Calculated properties

Crystal, Symmetry, System, Functional, Remark, E_vac − EF [eV]
SrZn2As2, -, "film, in (100) orientation,, slab thickness of about 8 Å, indexed in the ordered cell, As atoms nearest the surface replaced with Bi", SG4, -, 3.5
V3Ga2, -, "film, in (100) orientation,, thickness ≈ 10 Å, Al substituted for the outermost Ga", PBEsol, -, 4.3
orthorhombic Mo3GeSi5(010), "Imm2, orthorhombic", 19.3 Å thick, MVS, -, 4.8
ordered Cs1.5Rb1.5Bi, -, "film, in (11-20) orientation,, thickness ≈ 10 Å, Na substituted for the outermost Cs", vdW-DF3-opt2, -, 2.4
ZrTi3V2C6, C2/m, "(110) surface, 8.7 Å film", BLYP, -, 3.3
rhombohedral ordered In0.5Ga0.5As(11-20), "R-3m, rhombohedral", 9.6 Å thick, r2SCAN, -, 4.8
orthorhombic TaWO4(100), "Pmn21, orthorhombic", 4.1 Å thick, LDA, -, 3.4
hexagonal WB4(10-10), "P63/mmc, hexagonal", 7.6 Å thick, PBEsol, -, 5.4
NbPtSeSTe2, -, sheet, PBEsol, doubtful, 4.5
CaLaPd4Ga2, -, "(11-20) film, about 9 Å thick, with Sr for the outermost Ca", r2SCAN, -, 3.3
VPd3Cu2, -, "film, in (101) orientation,, thickness ≈ 13 Å, indexed as {301} in the underlying tetragonal cell", HISS, -, 4.4
monoclinic Hf2VS3Se3, "Cm, monoclinic", "freestanding sheet, 2-layer-thick film", HSE12s, doubtful: this k-mesh is coarse for a metal, 6.7